Computed values

| Crystal | Symmetry | System | Functional | Remark | Result |
|---|---|---|---|---|---|
| aqueous cleavage of the Si-O bond of Si(OH)F2-OSiH3 (a cluster model of SiO2) by water (helped by NH4⁺) | - | 1 M etchant, 3 more waters treated explicitly, associative channel | LC-ωPBE-D3(BJ)/SMD//B3LYP-D4 | this method missed its lab check | Gibbs energy barrier at 25 °C (largest rise from the reactants or any minimum reached first) 50.7 kJ/mol; log10 of the Eyring rate per bond in s⁻¹ (25 °C, 1 mol/L of etchant) 3.9 |
| H out-diffusion at the Si-terminated tetragonal WSi$_2$(112) surface | - | 1.2 H nm⁻², initial state: lowest-energy site 2.15–4.3 Å deep, final state: lowest-energy site ≤ 2.15 Å deep | rev-vdW-DF2 | not checked against measurements | overall barrier (without zero-point energy) 0.06 eV; zero-point correction to the barrier -0.04 eV; rate prefactor (300 °C) 1.1e+13 s⁻¹ |
| reaction HfCl$_2$Br(g) + e⁻ → HfCl$_2$⁺(g) + Br(g) + 2e⁻ | - | - | ωB97M-V//ωB97X-D3(BJ) | not checked against measurements | thermochemical threshold energy at 0 K 11.94 eV |
| amorphous HfO2 with 6.7 OH per nm² | - | reaction Hf(NMe2)4 → HfC8H24N4(H)* (in which the surface's O-H bond parts, with what it took from the surface in brackets; Hf(NMe2)4 = tetrakis(dimethylamido)hafnium) at a full inhibitor layer of butylamine (bound by BuNH2 + OH* → C4H10N* + H2O; 4.2 per nm²), 1.19 nm² cell | r2SCAN+rVV10 | not checked against measurements; an unconfirmed saddle; one patch of a glass that a learned potential made | transition-state energy (relative to the separated reactants) 0.16 eV; activation barrier (from the adsorbed state) 0.91 eV; shift of the transition-state energy by the inhibitor (inhibited less uninhibited surface, each at its best site) 2.62 eV |
| gaseous 2-C5F8 | - | name: octafluoro-2-pentyne | B2GP-PLYP-D3(BJ)//ωB97X-D3(BJ) | - | vertical ionization energy 12.56 eV; adiabatic ionization energy 11.77 eV; adiabatic electron affinity 1.00 eV |
| gas-phase reaction Si(NMe2)3(OEt) → Si(NMe2)3(OH) + C2H4 | - | - | r2SCAN-D4//PBE0-D3(BJ) | not checked against measurements | reaction enthalpy at 298 K 64.8 kJ/mol |
| t-ZrO$_2$ (001) slab in vacuum (P42/nmc, 4 cation layers) | - | Miller indices based on a 3.6 × 3.6 × 5.2 Å unit cell, relaxed in-plane lattice constants, areas taken before relaxation, unpassivated | r2SCAN+rVV10 | not checked against measurements; the film left that phase as it relaxed, and what it became depends on the search | spacing between cation layers 1 and 2 (counted from the surface, mean of both faces) 2.470 Å; spacing between cation layers 2 and 3 (counted from the surface, mean of both faces) 2.784 Å |
| Ta$_2$N | P$\bar{3}$1m, no. 162 | vacancy-mediated migration of Cu, occupying the Ta lattice site, associated with a missing Ta atom | optB86b-vdW on r2SCAN geometries | not checked against measurements | solute-vacancy binding energy (positive if they attract) 0.14 eV |
| V_O near the interface of orthorhombic Hf$_{0.5}$Zr$_{0.5}$O$_2$ with its (100) face on amorphous SiO$_2$ | - | 5.7 Å into the orthorhombic Hf0.5Zr0.5O2 from interface 2, at a site bonded to 2 Hf + 1 Zr, Fermi level at the VBM of orthorhombic Hf0.5Zr0.5O2, against O2 molecules | r2SCAN | one site in one model; the defect moves or rebonds away from this site; not checked against measurements | formation energy (charge +2) -0.98 eV |
| solid Rh(C7H9O2)3 (C7H9O2 has SMILES CC(=O)C1=C([O-])CCC1) | - | P21/c molecular solid, 4 f.u. in each primitive cell, hypothetical packing borrowed from the analogous aluminum compound | r2SCAN+rVV10//rev-vdW-DF2 | the same calculation in rev-vdW-DF2 missed its lab check on differences between like compounds | static sublimation energy (no vibrations) 196.0 kJ/mol; sublimation enthalpy at 298 K (estimated as the static energy minus 2RT) 191.1 kJ/mol |
| [Ti(H$_2$NSO$_3$)(OH)$_3$(H$_2$O)$_2$]⁰(aq) | - | distorted octahedral, singlet, ligand bound by 1 amide N; ligand, in any protonation state: sulfamate | ωB97M-V/SMD//B3LYP-D4 with no outer waters | - | intrinsic atomic orbital charge on Ti 1.49 e; intrinsic atomic orbital charge on the H2NSO3 ligand -0.74 e; mean intrinsic atomic orbital charge per hydroxide ligand -0.34 e; mean intrinsic atomic orbital charge per water ligand 0.14 e; intrinsic atomic orbital charge on the most positive H 0.441 e |
| a-InGaZnO (In:Ga:Zn = 4:2:3) | - | In atom (bonded to 5 O at 2.08 to 2.24 Å), quenched sample no. 3, free of defects | LAK on r2SCAN geometries | such values missed their lab check, which had only other elements; a learned potential made the glass | quadrupole coupling C_Q of ¹¹⁵In 324 MHz |